## clean (0001) face of Al$_{2}$O$_{3}$ in the alpha phase, surface Al atom (bonded to 3 O, and to Ru of the adsorbate; 0.5 Å above the adsorbate-free surface's top heavy atom) beside intact adsorbed Ru(EtCp)2, coverage 0.73 per nm²
r2SCAN ΔSCF on r2SCAN+rVV10 geometries results
remark: its lab check passed, but had no case like this
XPS chemical shift of Al 2p3/2 from the substrate component: -0.41 eV
initial-state contribution to the Al 2p3/2 core-level shift relative to the substrate peak: -0.21 eV
final-state contribution to the Al 2p3/2 core-level shift relative to the substrate peak: -0.20 eV

## pristine RuAl (110) facet, surface Al atom (bonded to 6 Ru and 3 Al, and to S of the adsorbate; 0.2 Å below the adsorbate-free surface's top heavy atom) beside intact adsorbed thiophene, coverage 1.00 per nm²
RPBE ΔSCF on r2SCAN+rVV10 geometries results
remark: its lab check passed, but had no case like this; at best metastable, as a reacted form is lower
XPS chemical shift of Al 2p3/2 from the substrate component: 0.60 eV

## amorphous SiO$_{2}$ with 4.1 OH groups/nm², Al atom (in C4H10Al; bonded to 2 C, and to O of the surface) of reacted AlEt3 (split into C4H10Al (on O) and C2H5 (on Si)), coverage 0.69 per nm²
PBEsol ΔSCF on r2SCAN+rVV10 geometries results
remark: not checked against measurements; one small patch, and a learned potential made the glass; the surface is metastable, as it has a lower form; other products may be lower
shift in Al 2p3/2 binding energy from that of Al bonded to 3 C in triethylaluminium vapour: 0.29 eV

## pristine NiAl (110) facet, surface Al atom (bonded to 6 Ni and 3 Al, and to N of the adsorbate; 0.2 Å above the adsorbate-free surface's top heavy atom) beside intact adsorbed SiH3(NMe2), coverage 1.08 per nm²
RPBE ΔSCF on r2SCAN+rVV10 geometries results
remark: its lab check passed, but had no case like this
XPS chemical shift of Al 2p3/2 from the substrate component: 0.41 eV

## AlN(10-10) fully covered with Al-NH$_{2}$ and N-H groups (one NH$_{2}$ per top Al, one H per top N), Al atom (in C4H10Al; bonded to 2 C, and to 2 N of the surface) of the adsorbed product of the step N-H* + AlEt3 → N-AlEt2* + C2H6, coverage 1.08 per nm²
PBEsol ΔSCF on r2SCAN+rVV10 geometries results
remark: its lab check passed, but had no case like this; the product may have lower forms
XPS chemical shift of Al 2p3/2 from the substrate component: -0.29 eV